Calculated properties

PBE+D3(BJ) run on tellurium-I, neutral vacancy, 27-atom supercell, elemental reference states (remark: doubtful) finished: formation energy E_f = 0.81 eV [lab value: Te (P3121): vacancy formation energy = 0.8 eV (single crystal, approximate, from quenched-in acceptor concentration attributed to vacancies, quenching)]
r2SCAN run on Li₇Mg (P-6m2), neutral Li vacancy (site 3 of 3), 48-atom cell, Mg-rich growth conditions finished: formation energy E_f = 0.79 eV
SevenNet-0 (machine-learned potential) run on Mg4GeSiO8 (P3m1), neutral O vacancy (site 3 of 4), 28-atom cell, from the pure elements finished: formation energy E_f = 4.49 eV
LAK run on GeSi₅N₈ (Pm), neutral Si vacancy (site 2 of 5), 28-atom supercell, elemental reference states (remark: doubtful: it includes the strain energy of another functional's geometry) finished: formation energy E_f = 11.74 eV
PBEsol run on Ta₂V (I4/mmm), neutral Ta vacancy, 27-atom cell, Ta-rich growth conditions finished: formation energy E_f = 3.30 eV
PBE run on TiIrO₄ (Cmmm), neutral O vacancy (next to 2 Ir and 1 Ti), 24-atom supercell, elemental reference states finished: formation energy E_f = 3.44 eV
PBEsol run on α′-CoFe, neutral Fe vacancy, 32-atom cell, Co-rich growth conditions finished: formation energy E_f = 1.71 eV
PET-OMat-S+D3(BJ) (machine-learned potential) run on LiMgAs (F-43m), neutral Li antisite on the Mg site, 48-atom supercell, elemental reference states finished: formation energy E_f = 0.53 eV
PBE run on B2 AuMg (Pm-3m), neutral Mg vacancy, 32-atom cell, Au-rich growth conditions (remark: doubtful) finished: formation energy E_f = 0.47 eV
PBE run on Al2O3 (R-3), neutral Al vacancy (site 1 of 3), 40-atom cell, Al-rich finished: formation energy E_f = 11.88 eV
PBE run on Ga₅Al₃As₈ (P3m1), neutral As antisite on the Al site (site 3 of 3), 48-atom supercell, elemental reference states finished: formation energy E_f = 2.10 eV
PET-OMat-S+D3(BJ) (machine-learned potential) run on wurtzite zinc sulfide (P6₃mc), neutral S vacancy, (0001) biaxial strain ε = -1%, 36-atom cell, Zn-rich limit finished: formation energy E_f = 2.20 eV